(101)-oriented Nb₄TaGe₃ surface [I4/mcm, #140], thickness t = 9.1 Å
functional: PBEsol
electronic DOS in a window of about ±0.2 eV centered on the Fermi energy: 0.633 states/eV per atom

Ru2AlSi [P4/mmm]
functional: PBEsol
electronic DOS in a window of about ±0.2 eV centered on the Fermi energy: 0.442 states/eV per atom
average Fermi velocity: 5.520 10⁵ m/s
Voigt–Reuss–Hill shear modulus: 128.9 GPa
isotropic Young's modulus in the Voigt–Reuss–Hill (VRH) scheme: 329.7 GPa
elastic tensor component C11: 453.2 GPa
elastic tensor component C12: 154.8 GPa